DFT results

According to r²SCAN, double perovskite Sr₂TmSbO₆ has an O 2p orbital occupancy per atom of 5.1 and an occupied O 2p band center relative to the valence band maximum of -1.55 eV.

According to r2SCAN+rVV10, RbK₂YI₆ in No. 146 has a Rb 4p orbital occupancy per atom of 6.0, an occupied Rb 4p band center relative to the valence band maximum of -9.61 eV, a K 3p orbital occupancy per atom of 6.0, an occupied K 3p band center relative to the valence band maximum of -12.46 eV, an Y 4d orbital occupancy per atom of 1.7 and an I 5p orbital occupancy per atom of 5.6.

According to r²SCAN, Ba₂Au₅Ga₄ in No. 69 has a Ba 5p orbital occupancy per atom of 6.0, an occupied Ba 5p band center relative to the Fermi level of -14.07 eV, an Au 5d orbital occupancy per atom of 9.6, an occupied Au 5d band center relative to the Fermi level of -4.96 eV, a Ga 4s orbital occupancy per atom of 1.5 and an occupied Ga 4s band center relative to the Fermi level of -6.41 eV.

At the r²SCAN level, W₂OsB₂ in No. 58 shows a W 5d orbital occupancy per atom of 4.9, an occupied W 5d band center relative to the Fermi level of -4.18 eV, an Os 5d orbital occupancy per atom of 6.9, an occupied Os 5d band center relative to the Fermi level of -4.10 eV, a B 2p orbital occupancy per atom of 2.6 and an occupied B 2p band center relative to the Fermi level of -6.03 eV.

At the r²SCAN level, Ni₆Ge₂P in No. 189 shows a P 3p orbital occupancy per atom of 3.8 and an occupied P 3p band center relative to the Fermi level of -6.48 eV.

According to r2SCAN+U, Cs2AcPuO6 in Fm-3m has a Cs 5p orbital occupancy per atom of 5.8, an occupied Cs 5p band center relative to the valence band maximum of -6.53 eV, an Ac 6d orbital occupancy per atom of 1.1, an occupied Ac 6d band center relative to the valence band maximum of -2.66 eV, an Ac 5f orbital occupancy per atom of 0.5 and an occupied Ac 5f band center relative to the valence band maximum of -2.11 eV.

At the r²SCAN level, melilite-type Sr₂ZnGe₂OS₆ shows an O 2p orbital occupancy per atom of 5.0, an occupied O 2p band center relative to the valence band maximum of -3.77 eV, a S 3p orbital occupancy per atom of 4.9 and an occupied S 3p band center relative to the valence band maximum of -1.61 eV.

At the r²SCAN level, La₂WO₆ in No. 19 shows a La 5d orbital occupancy per atom of 1.1, an occupied La 5d band center relative to the valence band maximum of -2.44 eV, a La 4f orbital occupancy per atom of 0.2, an occupied La 4f band center relative to the valence band maximum of -1.37 eV, a W 5d orbital occupancy per atom of 3.0 and an occupied W 5d band center relative to the valence band maximum of -3.93 eV.

According to r²SCAN, LaPdAl₃ in No. 107 has a La 5d orbital occupancy per atom of 2.2, an occupied La 5d band center relative to the Fermi level of -2.00 eV, a La 4f orbital occupancy per atom of 0.1, an occupied La 4f band center relative to the Fermi level of -1.56 eV, a Pd 4d orbital occupancy per atom of 9.3 and an occupied Pd 4d band center relative to the Fermi level of -3.67 eV.

According to r²SCAN, ordered K₁.₅Li₀.₅SeO₃ in No. 164 has a K 3p orbital occupancy per atom of 6.0, an occupied K 3p band center relative to the valence band maximum of -11.57 eV, a Se 4p orbital occupancy per atom of 2.2, an occupied Se 4p band center relative to the valence band maximum of -4.55 eV, an O 2p orbital occupancy per atom of 5.0 and an occupied O 2p band center relative to the valence band maximum of -2.02 eV.

According to r²SCAN, BaLaAu₃ in No. 63 has an Au 5d orbital occupancy per atom of 9.7 and an occupied Au 5d band center relative to the Fermi level of -4.72 eV.

At the r²SCAN level, cubic Sr2Si in Fm-3m shows a Si 3p orbital occupancy per atom of 4.5 and an occupied Si 3p band center relative to the valence band maximum of -0.63 eV.

At the r²SCAN level, BaRh in No. 62 shows a Ba 5p orbital occupancy per atom of 6.0, an occupied Ba 5p band center relative to the Fermi level of -13.91 eV, a Rh 4d orbital occupancy per atom of 8.6 and an occupied Rh 4d band center relative to the Fermi level of -2.19 eV.

According to r2SCAN+rVV10, PbSnS₂ in No. 26 has a Pb 6s orbital occupancy per atom of 1.9, an occupied Pb 6s band center relative to the valence band maximum of -7.46 eV, a Pb 6p orbital occupancy per atom of 1.6, a Sn 5s orbital occupancy per atom of 1.7, an occupied Sn 5s band center relative to the valence band maximum of -5.73 eV and a Sn 5p orbital occupancy per atom of 1.8.

At the r2SCAN+rVV10 level, Li₃BaSr₂BiSb₂ in No. 38 shows a Ba 5p orbital occupancy per atom of 6.0, an occupied Ba 5p band center relative to the valence band maximum of -13.35 eV, a Bi 6s orbital occupancy per atom of 1.8, an occupied Bi 6s band center relative to the valence band maximum of -9.92 eV, a Bi 6p orbital occupancy per atom of 4.8 and an occupied Bi 6p band center relative to the valence band maximum of -1.38 eV.

According to r²SCAN, Sc₄GeSe₃ in No. 65 has a Se 4p orbital occupancy per atom of 4.8 and an occupied Se 4p band center relative to the Fermi level of -4.98 eV.

At the r2SCAN+rVV10 level, K₂PbBr₆ in No. 14 shows a K 3p orbital occupancy per atom of 6.0, an occupied K 3p band center relative to the valence band maximum of -11.72 eV, a Pb 6s orbital occupancy per atom of 1.4, an occupied Pb 6s band center relative to the valence band maximum of -7.47 eV, a Pb 6p orbital occupancy per atom of 1.8 and a Br 4p orbital occupancy per atom of 5.4.

At the r²SCAN level, Na₄ScSbO₆ in No. 5 shows a Sc 3d orbital occupancy per atom of 1.2, an occupied Sc 3d band center relative to the valence band maximum of -1.86 eV, a Sb 5s orbital occupancy per atom of 0.7, an occupied Sb 5s band center relative to the valence band maximum of -6.83 eV, a Sb 5p orbital occupancy per atom of 1.1 and an occupied Sb 5p band center relative to the valence band maximum of -3.62 eV.

At the r²SCAN level, CeBeSc₂N₄ in No. 63 shows a N 2p orbital occupancy per atom of 4.1 and an occupied N 2p band center relative to the valence band maximum of -2.50 eV.

At the r2SCAN+rVV10 level, LaY₂Bi₃ in No. 164 shows a Bi 6p orbital occupancy per atom of 3.8 and an occupied Bi 6p band center relative to the Fermi level of -2.10 eV.

At the r²SCAN level, Ti₂Zn₅Ge in No. 55 shows a Ge 4p orbital occupancy per atom of 3.5 and an occupied Ge 4p band center relative to the Fermi level of -3.68 eV.

According to r²SCAN, Ac₆UO₁₂ in No. 148 has a U 5f orbital occupancy per atom of 2.4, an occupied U 5f band center relative to the valence band maximum of -1.80 eV, an O 2p orbital occupancy per atom of 4.7 and an occupied O 2p band center relative to the valence band maximum of -1.46 eV.

At the r²SCAN level, wolframite-type NaScW₂O₈ shows a Sc 3d orbital occupancy per atom of 1.1, an occupied Sc 3d band center relative to the valence band maximum of -2.64 eV, a W 5d orbital occupancy per atom of 3.0, an occupied W 5d band center relative to the valence band maximum of -3.85 eV, an O 2p orbital occupancy per atom of 4.9 and an occupied O 2p band center relative to the valence band maximum of -2.13 eV.

According to r2SCAN+rVV10, LiGdTe2 in R-3m has a Gd 5d orbital occupancy per atom of 1.9, a Gd 4f orbital occupancy per atom of 7.1, an occupied Gd 4f band center relative to the valence band maximum of -5.18 eV, a Te 5s orbital occupancy per atom of 1.7, an occupied Te 5s band center relative to the valence band maximum of -10.34 eV and a Te 5p orbital occupancy per atom of 4.8.

At the r²SCAN level, LuCrO₄Cl in No. 12 shows a Cl 3p orbital occupancy per atom of 5.4, an occupied Cl 3p band center relative to the valence band maximum of -1.30 eV, an O 2p orbital occupancy per atom of 4.7 and an occupied O 2p band center relative to the valence band maximum of -3.37 eV.

According to r²SCAN, Ba₃IrAu in No. 11 has a Ba 5p orbital occupancy per atom of 6.0, an occupied Ba 5p band center relative to the Fermi level of -14.35 eV, an Ir 5d orbital occupancy per atom of 8.3, an occupied Ir 5d band center relative to the Fermi level of -2.67 eV, an Au 5d orbital occupancy per atom of 9.9 and an occupied Au 5d band center relative to the Fermi level of -4.58 eV.

According to r²SCAN, Pa(SeO₃)₂F in No. 15 has an O 2p orbital occupancy per atom of 4.7, an occupied O 2p band center relative to the valence band maximum of -2.44 eV, a F 2p orbital occupancy per atom of 5.4 and an occupied F 2p band center relative to the valence band maximum of -2.89 eV.

According to r2SCAN+rVV10, La6Ge2Te3S in C2/m has a La 5d orbital occupancy per atom of 2.0, an occupied La 5d band center relative to the Fermi level of -2.67 eV, a La 4f orbital occupancy per atom of 0.2, an occupied La 4f band center relative to the Fermi level of -1.99 eV, a Ge 4s orbital occupancy per atom of 1.3 and an occupied Ge 4s band center relative to the Fermi level of -7.64 eV.

According to r²SCAN, Ti₃GaAl₂ in No. 65 has an Al 3p orbital occupancy per atom of 2.4 and an occupied Al 3p band center relative to the Fermi level of -3.04 eV.

According to r²SCAN, Ca₄P₆O₁₉ in No. 2 has a P 3p orbital occupancy per atom of 1.1, an occupied P 3p band center relative to the valence band maximum of -5.49 eV, an O 2p orbital occupancy per atom of 5.1 and an occupied O 2p band center relative to the valence band maximum of -2.75 eV.

According to r²SCAN, Zr₂RuAl₃ in No. 194 has a Zr 4d orbital occupancy per atom of 3.0, an occupied Zr 4d band center relative to the Fermi level of -1.86 eV, a Ru 4d orbital occupancy per atom of 7.4, an occupied Ru 4d band center relative to the Fermi level of -2.50 eV, an Al 3p orbital occupancy per atom of 2.3 and an occupied Al 3p band center relative to the Fermi level of -3.32 eV.

At the r²SCAN level, Hf₂CoRh in No. 123 shows a Hf 5d orbital occupancy per atom of 3.0, an occupied Hf 5d band center relative to the Fermi level of -2.90 eV, a Co 3d orbital occupancy per atom of 7.7, an occupied Co 3d band center relative to the Fermi level of -2.64 eV, a Rh 4d orbital occupancy per atom of 8.3 and an occupied Rh 4d band center relative to the Fermi level of -3.42 eV.